4-layer-thick MoS<sub>2</sub> film with an AbA/CaC/AbA/BaB layer sequence, sites lettered from the bottom, anions in capitals by LDA (remark: not checked against measurements) → in-plane lattice constant held at the single-layer value 3.120 angstrom, electrostatic potential step Δφ across the slab (vacuum above minus below) 0.7 mV, out-of-plane polarization P_2D (positive upward) 0.006 pC/m
5-layer stack of WS2 in AbA BcB CbC AcA CbC stacking, sites lettered from the bottom, anions in capitals by rev-vdW-DF2 (remark: not checked against measurements) → in-plane lattice constant held at the single-layer value 3.170 angstrom, interlayer E<sub>bind</sub> (per interface) 22.63 meV Å⁻², electrostatic potential step Δφ across the slab (vacuum above minus below) -61.0 mV, out-of-plane polarization P_2D (positive upward) -0.540 pC/m